DFT results

Hf₀.₅Zr₀.₅O₂ + 3.12 at.% Mg (cation basis), orthorhombic Pbca, antipolar, with 1.56% of O sites empty to balance the dopant charge, clamped to the polar phase's (001) plane at +2% biaxial strain, in its own lowest orientation, one quasi-random Zr16Hf15MgO63 cell / r²SCAN+rVV10 / average QTAIM atomic charge of Mg: 1.77 e / average QTAIM atomic charge of Hf: 2.73 e / average QTAIM atomic charge of Zr: 2.69 e / average QTAIM atomic charge of O: -1.36 e
ZrO₂ + 3.12 at.% Mg (cation basis), orthorhombic Pbca, antipolar, with 1.56% of O sites empty to balance the dopant charge, clamped to the polar phase's (001) plane at +2% biaxial strain, in its own lowest orientation, one quasi-random Zr31MgO63 cell / r²SCAN+rVV10 / average QTAIM atomic charge of Mg: 1.77 e / average QTAIM atomic charge of Zr: 2.69 e / average QTAIM atomic charge of O: -1.35 e